First-principles data

ωB97X-D3(BJ) gives the gas-phase oxygen transfer Ru(tmm)(CO)2 + N2O → RuO(tmm)(CO)2 + N2 (tmm: trimethylenemethane) a first reactant's Hirshfeld charge on ruthenium of 0.34 e, a length of the nitrogen–oxygen bond that reacts in the second reactant of 1.18 Å, a N-O Mayer BO (reacting bond, reactant 2) of 1.74 and a second reactant's Hirshfeld charge on the reaction-site nitrogen atom of 0.22 e.

ωB97X-D3(BJ) gives the gas-phase reaction RuO4 + SiH3OH → RuO3(OSiH3)(OH) (second reactant: a molecular model of a lone silanol, in its smallest model; surface modeled: silica) a first reactant's Hirshfeld charge on ruthenium of 1.07 e, a length of the hydrogen–oxygen bond that reacts in the second reactant of 0.96 Å and a H-O Mayer BO (reacting bond, reactant 2) of 0.94.

ωB97X-D3(BJ) predicts that the gas-phase reaction Ru(C2H5)Cp(CO) + C6H5OH → RuH(OC6H5)(C2H5)Cp(CO) (second reactant: a molecular model of a phenolic hydroxyl; surface modeled: an oxidised carbon mask, or a resist) has a first reactant's Hirshfeld charge on ruthenium of 0.29 e, a length of the hydrogen–oxygen bond that reacts in the second reactant of 0.96 Å and a H-O Mayer BO (reacting bond, reactant 2) of 0.96.

ωB97X-D3(BJ) predicts that the gas-phase reaction RuO4 + Si(NH2)(OSiH3)3 → RuO3(NHSi(OSiH3)3)(OH) (second reactant: a molecular model of an amino group on oxide; surface modeled: silicon oxynitride) has a first reactant's Hirshfeld charge on ruthenium of 1.07 e, a length of the hydrogen–nitrogen bond that reacts in the second reactant of 1.01 Å and a H-N Mayer BO (reacting bond, reactant 2) of 0.93.

ωB97X-D3(BJ) predicts that the gas-phase oxidative addition of NH₃ to Ru(dmbd)(CO)₂ to give RuH(dmbd)(NH₂)(CO)₂ (dmbd: 2,3-dimethylbutadiene) has a first reactant's Hirshfeld charge on ruthenium of 0.30 e, a length of the nitrogen–hydrogen bond that reacts in the second reactant of 1.01 Å, a N-H Mayer BO (reacting bond, reactant 2) of 1.00 and a q(N) (Hirshfeld, second reactant) of -0.33 e.